## conversion of H2SO4 and Si(OH)3(OSiH3) to Si(OH)3(OS(O)2(OH)) and SiH3(OH) in aqueous medium, 1 M undissociated species in pure water, implicit solvent only
LC-ωPBE-D3(BJ)/SMD//B3LYP-D4 results
remark: checked against only a few measurements
reaction Gibbs energy ΔrG at 25 °C: 19.5 kJ mol⁻¹

## aqueous-phase reaction between H2O2 and GeHF(GeH3)2 forming H2O and GeF(OH)(GeH3)2, 1 M undissociated species in pure water, implicit solvent only
PBE0-D3(BJ)/SMD//B3LYP-D4 results
remark: checked against only a few measurements
reaction Gibbs energy ΔrG at 25 °C: -370.6 kJ mol⁻¹

## aqueous-phase process H2SO4 + Si(OH)4 → H2O + Si(OH)3(OS(O)2(OH)), 1 M undissociated species in pure water, implicit solvent only
DLPNO-CCSD(T)/CBS//B3LYP-D4 plus ωB97M-V/SMD solvation results
remark: checked against only a few measurements
reaction Gibbs energy ΔrG at 25 °C: 13.0 kJ mol⁻¹

## the aqueous reaction HF + H3FO6Si4 (SMILES F[Si]12O[SiH]3O[SiH](O[SiH](O3)O1)O2) → H4F2O6Si4 (SMILES O[SiH]1O[SiH]2O[SiH](O1)O[Si](F)(F)O2), undissociated molecules at 1 mol/L in pure water, no explicit solvent
ωB97M-V/SMD//B3LYP-D4 results
remark: checked against only a few measurements; the continuum hydrates HF too weakly
reaction Gibbs energy ΔrG at 25 °C: -80.3 kJ mol⁻¹
change in electronic energy on reaction: -112.2 kJ mol⁻¹

## conversion of Al(OH)2(OAlF2(H2O))(H2O) into AlF2Cl(H2O) and Al(OH)3(H2O) by reaction with HCl in water, 1 M undissociated species in pure water, implicit solvent only
ωB97M-V/C-PCM//B3LYP-D4 results
remark: checked against only a few measurements
reaction Gibbs energy ΔrG at 25 °C: 20.5 kJ mol⁻¹

## aqueous-phase reaction between HCl and SiH2(SiH3)2 forming H2 and SiHCl(SiH3)2, 1 M undissociated species in pure water, implicit solvent only
r2SCAN-D4/SMD//B3LYP-D4 results
remark: checked against only a few measurements
reaction Gibbs energy ΔrG at 25 °C: -60.9 kJ mol⁻¹

## the aqueous reaction HF + Si(SiH3)(OSiH3)3 → SiF(SiH3)(OSiH3)2 + SiH3(OH), undissociated molecules at 1 mol/L in pure water, no explicit solvent
LC-ωPBE-D3(BJ)/SMD//B3LYP-D4 results
remark: checked against only a few measurements; the continuum hydrates HF too weakly
reaction Gibbs energy ΔrG at 25 °C: -22.3 kJ mol⁻¹

## aqueous-phase reaction between HCl and Ga(OH)2(PH2)(H2O) forming PH3 and GaCl(OH)2(H2O), 1 M undissociated species in pure water, implicit solvent only
r2SCAN-D4/SMD//B3LYP-D4 results
remark: checked against only a few measurements
reaction Gibbs energy ΔrG at 25 °C: -81.9 kJ mol⁻¹

## reaction HCl + Zr(OH)3(OZrF(OH)2) → ZrFCl(OH)2 + Zr(OH)4 in aqueous solution, 1 M undissociated species in pure water, implicit solvent only
ωB97M-V/C-PCM//B3LYP-D4 results
remark: checked against only a few measurements
reaction Gibbs energy ΔrG at 25 °C: -31.7 kJ mol⁻¹

## the aqueous reaction H2O2 + Si(OH)4 → H2O + Si(OH)3(OOH), undissociated molecules at 1 mol/L in pure water, no explicit solvent
ωB97M-V/SMD//B3LYP-D4 results
remark: checked against only a few measurements
reaction Gibbs energy ΔrG at 25 °C: 23.8 kJ mol⁻¹
change in electronic energy on reaction: 14.8 kJ mol⁻¹

## the aqueous reaction H2O + Si(GeH3)(OSiH3)3 → Si(OH)(OSiH3)3 + GeH4, undissociated molecules at 1 mol/L in pure water, no explicit solvent
r2SCAN-D4/SMD//B3LYP-D4 results
remark: checked against only a few measurements
reaction Gibbs energy ΔrG at 25 °C: -109.7 kJ mol⁻¹

## aqueous-phase reaction between H2O and Si(OSiH3)3(NHSiH3) forming SiH3(NH2) and Si(OH)(OSiH3)3, 1 M undissociated species in pure water, implicit solvent only
LC-ωPBE-D3(BJ)/SMD//B3LYP-D4 results
remark: checked against only a few measurements
reaction Gibbs energy ΔrG at 25 °C: -28.9 kJ mol⁻¹